DFT results

r²SCAN run on SnCu₂BaS₄ (C222₁) finished: modulus of rigidity = 16 GPa, modulus of elasticity in tension = 41 GPa
r²SCAN run on Au₆CuPt(110) surface (Fm3̄m) finished: surface formation energy = 1.19 J/m2
an estimate of Ce³⁺'s light (r2SCAN+U ΔSCF and a learned potential's force constants, scaled to measurement) run on Ca₃Ba₂Si₂N₆ (C2/c) finished: predicted energy of the 5d–4f luminescence of Ce³⁺ = 1.05 eV
r2SCAN+rVV10 run on Sc₃SbS₆ (P3̄), neutral S vacancy, S-rich chemical potentials finished: formation energy E_f = 2.37 eV